DFT results

HSE06 run on silicon sitting on gallium or indium sites where the In₀.₂₅Ga₀.₇₅As layer meets the underlying GaAs(001), 1.56×10¹⁴ per cm² finished: energy relative to the main interface site (in place of Ga, in the interior of GaAs) = 0.07 eV, energy relative to the main interface site (in place of Ga, in the third atomic layer of GaAs) = 0.00 eV, energy relative to the main interface site (in place of Ga, in the first atomic layer of GaAs) = 0.03 eV, energy relative to the main interface site (in place of Ga, in the interior of In0.25Ga0.75As) = -0.02 eV
r2SCAN with hybrid band edges run on GaN/a-Y₀.₇Ga₀.₃O₁.₅ interface (remark: a learned potential made the glass; this method failed a lab check: barrier for electrons) finished: electron barrier = 1.231 eV
r2SCAN+rVV10 run on Ti₂AlN(101̄0) (P6₃/mmc)/Hf(101̄0) (P6₃/mmc) finished: work of separation = 2.67 J/m², shortest distance across = 2.23 Å, contact potential = 0.09 eV
r2SCAN+rVV10 run on P63/mmc BN(0001) on Fm-3m NiO(100) finished: work of separation = 0.61 J/m², shortest distance across = 2.57 Å, interface dipole = -0.69 eV
HSE06 + SOC run on GaSb/Al0.4375Ga0.5625As0.0625Sb0.9375 on GaSb(001) finished: electron barrier from the first layer into the second = 0.295 eV, hole barrier from the first layer into the second = 0.225 eV, theoretical first layer's gap = 0.589 eV, theoretical second layer's gap = 1.109 eV
r2SCAN+rVV10 run on CaF₂(110) (Fm3̄m)/V₂MoO₈(010) (Cmm2) finished: work of separation = 1.11 J/m², shortest distance across = 1.98 Å, interface dipole = -1.50 eV
r2SCAN with HSE06 band edges run on Rh on a H-terminated diamond(111) substrate (remark: this method failed its lab check) finished: electron barrier = 4.60 eV, hole barrier = 0.69 eV
r2SCAN+rVV10 with HSE06 band edges run on NdSF(001) (P4/nmm) with an InSb(110) (F4̄3m) overlayer (remark: 4f levels left out) finished: valence offset (film less substrate) = 1.87 eV, conduction offset (film less substrate) = -0.09 eV
r2SCAN with hybrid band edges run on GaN/a-Al₀.₆Zr₀.₄O₁.₄₆N₀.₁₆ interface (remark: a learned potential made the glass; this method failed a lab check: barrier for electrons) finished: electron barrier = 1.922 eV
a dielectric-dependent hybrid + SOC run on BiScO₃/CaZr₀.₅Ti₀.₅O₃ interface, (001) orientation, at the in-plane lattice constant of BiScO₃ (remark: this method failed a lab check: barrier for electrons) finished: electron barrier from the first layer into the second = 0.181 eV
r2SCAN+rVV10 run on bilayer with ZrNCl on top of MoS₂ finished: binding energy = 14.72 meV/Å², spacing = 3.336 Å, interface dipole = -0.088 eV
r2SCAN+rVV10 run on bilayer NbO2I finished: work of separation = 0.272 J/m², shear stiffness = 15.9 GPa/nm, gap between the layers' outermost nuclei = 3.153 Å
HSE06 + SOC run on InAlSb (In content 62.5%)/InGaSb (In content 68.75%) interface, (001) orientation, at the in-plane lattice constant of In₀.₆₂₅Al₀.₃₇₅Sb finished: electron barrier from the first layer into the second = -0.487 eV, hole barrier from the first layer into the second = -0.170 eV, theoretical first layer's gap = 0.759 eV, theoretical second layer's gap = 0.101 eV
r2SCAN+rVV10 with HSE06 band edges run on Y₅Ge₃(101̄0) (P6₃/mcm) deposited on BaBiO₃(010) (C2/m) (remark: this method failed a lab check: a barrier's change between two metals on one substrate) finished: electron barrier = -0.54 eV, hole barrier = 1.13 eV
r2SCAN+rVV10 run on AlGaAs₂(112) (P4̄m2) [zincblende (110)] with a BeTe(110) (F4̄3m) overlayer, coincidence cell 2 (remark: not checked against measurements) finished: valence offset (film less substrate) = 0.04 eV, conduction offset (film less substrate) = 0.70 eV
r2SCAN run on Y₃Pd in contact with a-Al₂O₃ (remark: a learned potential made the glass) finished: work function of the parted electrode = 2.954 eV